Computed values

formula, case, theory, remark, result
bare monoclinic WO3 (001) slab, "band of the W-O stretch of O bonded to Hf and W (one mode per cell) at the reacting site after the step HfCl4 → HfCl3* + Cl*, 1.1 nm² cell", PBEsol, not checked against measurements; the product may have lower forms, absolute IR intensity A per cell (E-field perpendicular to the surface) 84 km/mol
bare Mo(110), "band of the rock of CH3 bonded to three Mo (the lower in wavenumber of 2 such; one mode per cell) at the reacting site after the step Pt(MeCp)Me3 → Pt(MeCp)Me2* + Me*, 1.1 nm² cell", PBEsol, "not checked against measurements; other bonds also changed, which the equation doesn't show; the product may have lower forms", absolute IR intensity A per cell (E-field perpendicular to the surface) 0.2 km/mol
β-Si3N4(0001) with surface densities of 6.0 nm⁻² for NH2 and 6.0 nm⁻² for NH, "band of the wag of NH2 bonded to Hf and Si (the 2nd highest in wavenumber of 3 such; one mode per cell) at the reacting site before the step N-H* + N-HfCl3* → (N)2HfCl2* + HCl (earlier: HfCl4 binds at N-H and loses Cl as HCl), 1.5 nm² cell", PBEsol, "not checked against measurements; rough, from few k-points", "absolute IR intensity A per cell (E ∥ surface, both directions summed) 510 km/mol"
amorphous InGaZnO4 with 6.9 OH/nm², "band of the O-H stretch of hydrogen-bonded OH bonded to two Zn (one mode per cell) at the reacting site after the step O-SiH2(NEt2)* + H2O → O-SiH2(OH)* + HNEt2 (earlier: SiH2(NEt2)2 binds at O-H and loses NEt2 as HNEt2), 1.2 nm² cell", PBEsol, "not checked against measurements; one small patch, and a learned potential made the glass; the product may have lower forms", absolute IR intensity A per cell (E-field perpendicular to the surface) 58 km/mol
"O/Ru(0001) at θ = 1/4 ML, hcp hollow sites, (2×2)", "band of the antisymmetric Ti-O stretch of O bonded to three Ru and Ti (mixed with the Ru-O stretch of O bonded to three Ru and Ti; one mode per cell) at the reacting site after the step TiCl4 → TiCl3* + Cl*, 1.0 nm² cell", rev-vdW-DF2, not checked against measurements; the product may have lower forms, absolute IR intensity A per cell (E-field perpendicular to the surface) 8.9 km/mol
α-cristobalite SiO2(101) surface with 4.9 single silanol groups per nm², "band of the symmetric C-H stretch of CH3 bonded to N (4 modes per cell) at the reacting site after the step Hf-O-H* + SiH(NMe2)3 → Hf-O-SiH(NMe2)2* + HNMe2 (earlier: HfCl4 binds at O-H and loses Cl as HCl, then H2O replaces the grafted group's Cl with OH, releasing HCl (three times)), 1.6 nm² cell", rev-vdW-DF2, not checked against measurements; the product may have lower forms, absolute IR intensity A per cell (E-field perpendicular to the surface) 87 km/mol
"silicon (001) (clean, 2x1 reconstruction)", "band of the wag of H bonded to Ge and Si (mixed with the torsion of GeH2 bonded to Ge; one mode per cell) at the reacting site after the step Ge2H6(g) → Ge2H5* + H* (at neighbouring atoms of two dimers in one row (bare Si and bare Si)), 2.4 nm² cell", rev-vdW-DF2, not checked against measurements; the product may have lower forms, absolute IR intensity A per cell (E-field perpendicular to the surface) 0.9 km/mol
"fluorinated monoclinic ZrO2(-111), with 18.0 F per nm²", "band of the Zr-F stretch of F bonded to two Zr (mixed with the antisymmetric Zr-F stretch of F bonded to three Zr; the lower in wavenumber of 2 such; 3 modes per cell), 1.3 nm² cell", PBEsol, "not checked against measurements; less sure, as it couples to atoms that were held; rough, from few k-points", "absolute IR intensity A per cell (E ∥ surface, both directions summed) 250 km/mol"
clean Si0.5Ge0.5(001)-2×1, "band of the bend of SiH bonded to two Ge and Si (mixed with the twist of SiH2 bonded to C and Si; 3 modes per cell) at the reacting site after the step SiH3CH3(g) → SiH2CH3* + H* (at the two atoms of one dimer (bare Si and bare Si)), 2.5 nm² cell", PBEsol, "not checked against measurements; the product may have lower forms; rough, from few k-points", "absolute IR intensity A per cell (E ∥ surface, both directions summed) 730 km/mol"
hydroxylated MgO(111) at a bridging-OH coverage of 13.1 per nm², "band of the antisymmetric C-H stretch of CH3 bonded to N (3 modes per cell) at the reacting site after the step O-H* + Hf(NMe2)4 → O-Hf(NMe2)3* + HNMe2, 0.9 nm² cell", r²SCAN+rVV10, not checked against measurements; the product may have lower forms, absolute IR intensity A per cell (E-field perpendicular to the surface) 5.3 km/mol
clean Ir(111) surface, "band of the antisymmetric C-H stretch of CH3 bonded to Pt (6 modes per cell) at the reacting site after the step Pt(MeCp)Me3 → C9H15Pt* + H* (Pt(MeCp)Me3 dissociates at a C-H bond of the ring's methyl), 1.0 nm² cell", r²SCAN+rVV10, not checked against measurements; the product may have lower forms, absolute IR intensity A per cell (E-field perpendicular to the surface) 42 km/mol
hydroxylated h-La2O3(0001) slab carrying 10.0 OH groups per nm², "band of the O-H stretch of weakly hydrogen-bonded OH bonded to three La (one mode per cell) at the reacting site after the step O-H* + SiMe3(NMe2) → O-SiMe3* + HNMe2, 1.2 nm² cell", PBEsol, not checked against measurements; one of several forms of this termination; the product may have lower forms, absolute IR intensity A per cell (E-field perpendicular to the surface) 38 km/mol
amorphous HfO2 with 6.7 OH/nm², "band of the antisymmetric C-H stretch of CH3 bonded to Si (6 modes per cell) at the reacting site after the step O-H* + SiMe3(NMe2) → O-SiMe3* + HNMe2, 1.2 nm² cell", rev-vdW-DF2, "not checked against measurements; one small patch, and a learned potential made the glass; the product may have lower forms", absolute IR intensity A per cell (E-field perpendicular to the surface) 30 km/mol
Ge(111) slab with a single H atom adsorbed on every top-layer atom, "band of the antisymmetric deformation of CH3 bonded to N (mixed with the umbrella of CH3 bonded to N; 12 modes per cell) at the reacting site after the step Ge-H* + Hf(NMe2)4 → Ge-Hf(NMe2)3* + HNMe2, 1.2 nm² cell", r²SCAN+rVV10, not checked against measurements; the product may have lower forms, absolute IR intensity A per cell (E-field perpendicular to the surface) 22 km/mol